First-principles data

Task: estimate the r²SCAN result for Sb3Se2 [C2/m].
Answer: volume 28.6 Å³ per atom

Task: estimate the r²SCAN+D3(BJ) result for a Vac(Se)^0 center (site 1 of 3) in Mo3VS5Se3 [Pm, No. 6] (supercell of 24 atoms).
Answer: density of states within about 0.4 eV of the Fermi level 0.345 states/eV per atom

Q: What does MS-PBEl give for a B(N) center (next to 4 Hf, 1 Mo and 1 Ti) in Hf2TiMoN2 [Amm2, No. 38] (1-in-8 replacement) (remark: doubtful: it includes the strain energy of another functional's geometry)?
A: The substitution energy is 2.23 eV.

Q: What does RPA@r²SCAN give for B4C2SeS [I-4, No. 82]?
A: The energy of mixing from B2CS and B2CSe in the I-42d structure is 13.92 meV/atom.

Q: What does r²SCAN+D3(BJ)-ATM give for an O(N) center (next to 4 Ga) in ordered Ga0.8Al0.2N [Imm2, No. 44] (1-in-25 replacement) (remark: doubtful: it includes the strain energy of another functional's geometry)?
A: The substitution energy is -0.50 eV.

Task: estimate the rev-vdW-DF2 result for the (110) surface plane of Mg3PtPd [Cmcm, No. 63] (8.8 Å thin film).
Answer: work function 3.84 eV

Q: What does r²SCAN give for a neutral Pt-on-In antisite in Pt9ZnIn2 [P4/mmm] (24-atom cell)?
A: The density of states within about 0.4 eV of the Fermi level is 0.844 states/eV per atom.

Task: estimate the GGA-PBEsol result for the (11-20) surface plane of ZrAuCu [P-6m2, No. 187] (11.2 Å thin film).
Answer: theoretical band gap 0.00 eV